Calculated properties

MgCd2ZnS4 (P-42m) was studied in DFT-PBEsol, where its hole mass (harmonic mean over directions) equals 0.400 m_e, its shear modulus (Hill average) equals 20.84 GPa, its Young's modulus (Hill average) equals 56.45 GPa, its elastic constant C11 equals 81.70 GPa and its elastic constant C12 equals 56.51 GPa.

Within SevenNet-l3i5 (machine-learned potential), Pb2AlNbO6 (Fm-3m) is found to have a bulk modulus of 169 GPa.

Ta2Cu (Fmmm) was studied in vdW-DF-cx, where its density of states within about 0.2 eV of the Fermi level equals 0.703 states/eV per atom and its mean Fermi velocity equals 4.963 10⁵ m/s.

TaAg (P4/mmm) was studied in DFT (LDA), where its density of states within about 0.2 eV of the Fermi level equals 0.917 states/eV per atom and its mean Fermi velocity equals 5.279 10⁵ m/s.

Ca2BiNbO6 (C2/m) (-3% axial strain along [010] at fixed cross-section) was studied in DFT-r2SCAN (remark: doubtful), where its electron effective mass equals 0.54 electron masses.

CsOsF6 (R-3m) (+1% axial strain along [1-100] at fixed cross-section) was studied in DD-RSH-CAM, where its magnetic moment equals 0.38 μB per atom.

KRbSn2O3 (R-3m) was studied in rSCAN (remark: doubtful: it includes the strain energy of another functional's geometry), where its formation energy equals -1.57 eV per atom.

Sr3Ag2Zn2Sb4 (P-3m1) (applied [1-100]–[0001] shear of +6.75%) was studied in DFT-PBEsol, where its calculated band gap equals 0.00 eV.

Within PET-OMat-S (machine-learned potential), Ag2CdPbS3Te (Cm) is found to have a shear modulus (Hill average) of 12.25 GPa, a Young's modulus (Hill average) of 33.57 GPa, a Poisson's ratio (Hill average) of 0.371, a longitudinal speed of sound in a polycrystal of 3.261 km/s, a transverse speed of sound in a polycrystal of 1.478 km/s and an elastic Debye temperature of 163.2 K.

Within SevenNet-0 (machine-learned potential), RuCrP2 (Pmc2_1) (remark: without LO-TO splitting) is found to have a highest zone-center phonon of 356 cm⁻¹.

Within DFT (LDA), V3S4Se2 (P3m1) (remark: doubtful: it includes the strain energy of another functional's geometry) is found to have a formation energy of -0.93 eV per atom.

Within PBEsol+SOC, Y3CoZn2 (P4/mmm) (under 1 GPa pressure) (remark: doubtful: the average over energy may be far from the value at the Fermi level itself, and can even change the other way) is found to have a density of states within about 0.2 eV of the Fermi level of 0.780 states/eV per atom.

Within TM, InAlTe2 (Cm) (remark: doubtful) is found to have a hole mass (harmonic mean over directions) of 0.500 m_e.

W2Ru5Ni (Amm2) (ε_biax = +2% in the (001) plane) was studied in DFT-r2SCAN, where its longest distance from Ni to its first shell of neighbours equals 2.775 Å and its strain normal to the (001) plane equals -1.472 %.

BaAg2GeS3Se (P2_1) (ε_biax = -1% in the (100) plane) was studied in DFT-PBEsol, where its energy relative to the unstrained cell equals 0.961 meV/atom and its mean in-plane stress, positive in tension equals -0.599 GPa.

Within DFT-PBEsol, Cu2CdGeSe2Te2 (P1) (ordered P1 structure with 50% unlike-atom pairs) is found to have a volume of 25.5 Å³ per atom.